First-principles data

crystal & space group & functional & remark & net magnetic moment μ [μB per atom] & observed \\
\hline
CaKP & P6_3/mmc & HSEsol & - & 0.00 & - \\
PuLi2O3 & Cmmm & r²SCAN & the magnetic order is undecided & 0.67 & - \\
GaPt2Li7 & Imma & GGA-PBE & - & 0.00 & - \\
Mo3K2O10 & C2/c & r²SCAN & - & 0.00 & - \\
double perovskite Co2NdBaO6 & - & GGA-PBE & 4f moments left out & 0.40 & - \\
NaIO3 & Pnma & GGA-PBE & - & 0.00 & - \\
AuO2H & Pmn2_1 & HSE06 & - & 0.00 & - \\
Mn7Li17SeO25 & C2 & r²SCAN+U & the magnetic order is undecided & 0.44 & - \\
KNaAs2Te2O12 & P312 & r²SCAN+rVV10 & - & 0.00 & - \\
AcLaF6 & P2_1/m & GGA-PBEsol & - & 0.00 & - \\
WTl4O5 & F-43m & r²SCAN & - & 0.00 & - \\
Ba4RbSb3O & I4/mcm & r²SCAN+rVV10 & - & 0.00 & - \\
CsMgFeTe3 & Cmcm & HSE06 & - & 0.00 & - \\
MnNiO3 & P2_1/m & r²SCAN+rVV10 & - & 0.00 & MnNiO3 (ilmenite, R-3): saturation moment per atom = 0.14 μB (approximate, per formula unit) \\
CoTi2 & I4/mcm & GGA-PBE & - & 0.00 & - \\
WRu2B & Cmcm & r²SCAN & - & 0.00 & - \\
Ni5PuH6 & P3m1 & r²SCAN & - & 0.57 & - \\
CrAcAsF & P4/nmm & r²SCAN & - & 0.00 & - \\
CuLuCl4 & I4_1/a & r²SCAN+rVV10 & - & 0.00 & - \\
Hf2Re3Ir & P63/mmc & GGA-PBEsol & - & 0.00 & - \\
BeB2O4 & P-1 & HSE06 & - & 0.00 & - \\
Fe2Sr8As2O7 & R-3m & r²SCAN & - & 0.00 & - \\
Ag3RbCs2 & P-3m1 & r²SCAN & - & 0.00 & - \\
BaCs2I4 & Cc & r²SCAN+rVV10 & - & 0.00 & - \\